Calculated properties

Within DFT (r2SCAN), H at an interstitial site in amorphous Al-Sn-Zn oxide (Al:Sn:Zn = 1:2:4 at. ratio) (charge +1, as a hydroxyl whose O is bonded to Zn at 2.02 Å, Zn at 2.06 Å, Sn at 2.39 Å, with the next O 1.75 Å from H) (remark: a learned potential made the glass; this method's wavenumbers just missed their lab check) is found to have a harmonic O–H bond-stretching wavenumber of 3230 cm^-1, an interatomic distance of the O–H bond of 0.990 Å and a Bader charge of the hydrogen atom of 0.61 e.
The $\mathrm{H_{i}}$–$\mathrm{Si_{Y}}$ center in C-type yttrium oxide (charge +1, spin 1/2, on the Y site with 6 O at a mean 2.28 Å, about C1 symmetry, nucleus: Si with 3 O at 1.66 to 1.67 Å, part of the defect and with the most spin) was studied in PBEsol on HSE06 geometries (remark: this charge is never the stable one), where its ∫(ρ↑ − ρ↓) dV over the atom's Voronoi cell equals 0.347 electrons.
Within HSE06 on r2SCAN geometries, an In atom (bonded to 6 O at 2.12 to 2.40 Å) in amorphous In-Zn-O with In:Zn = 5:1 (defect-free, quenched sample 7) (remark: such values missed their lab check, which had only other elements; a learned potential made the glass; the sign means little, as η is near 1) is found to have a ¹¹⁵In quadrupolar coupling constant C_Q of 232 MHz.
Mn on Ti's site in rutile TiO2 (P42/mnm) (charge 0, spin 3/2, about D2h symmetry, nucleus: Ti with 6 O at 1.93 to 1.99 Å, 2.93 Å from the atom with the most spin, mean of 2 alike) was studied in PBEsol on HSE06 geometries (remark: not checked against measurements), where its nuclear quadrupole coupling constant C$_{Q}$ of ⁴⁷Ti equals -18.2 MHz.
A surface Ga atom (bonded to 3 O, and to Cl of the adsorbate; 0.1 Å below the adsorbate-free surface's top heavy atom; Ga-O 1.76 to 1.87 Å, Ga-adsorbate Cl 2.41 Å; one of 2 alike) beside reacted SiHCl3 (split into Cl2HSi (on Ga and O) and Cl (on Ga)) on beta-Ga$_{2}$O$_{3}$ (010) (clean surface) (coverage 0.73 per nm²) was studied in r2SCAN on r2SCAN+rVV10 geometries (remark: the surface is metastable, as it has a lower form; other products may be lower), where its atoms-in-molecules (AIM) charge on Ga in the ground state equals 1.82 e, its QTAIM charge of Ga in the presence of the core hole, including the hole's charge equals 2.18 e and its range of initial-state Ga 2p3/2 core-level shifts among like atoms (max − min) equals 0.28 eV.
cubic gallium antimonide (GaSb) (F$\bar{4}$3m) (under a constant hydrostatic pressure of 4 GPa, in tension along [111], other stresses relaxed, stress and strain counted from the hydrostatic state) was studied in DFT (r2SCAN), where its d(Ga–Sb) of the most stretched bond at tensile strain ε = 12.5% equals 2.819 Å, its d(Ga–Sb) of the most stretched bond at tensile strain ε = 15% equals 2.875 Å, its d(Ga–Sb) of the most stretched bond at tensile strain ε = 17.5% equals 2.942 Å, its d(Ga–Sb) of the most stretched bond at tensile strain ε = 20% equals 3.020 Å, its d(Ga–Sb) of the most stretched bond at tensile strain ε = 22.5% equals 3.100 Å and its d(Ga–Sb) of the most stretched bond at tensile strain ε = 25% equals 3.179 Å.
the reaction Rh(CH2CHCHCH2)Cp(g) + 47/6 O3(g) → Rh(s) + 9 CO2(g) + 11/2 H2O(g) was studied in CCSD(T) with measured sublimation enthalpies, where its ΔH_298K for the reaction equals -65.05 eV.
Within DD-RSH-CAM, the point defect $\mathrm{C_{As}}$ in tetragonal ordered AlSb$_{0.5}$As$_{0.5}$ (P$\bar{4}$m2) (an ordered alloy) is found to have a shortest C–Al separation, defect charge 0 of 2.02 Å, a C off-site displacement, q = 0 of 0.01 Å, a shortest C–Al separation, defect charge -1 of 2.03 Å and a C off-site displacement, q = -1 of 0.00 Å.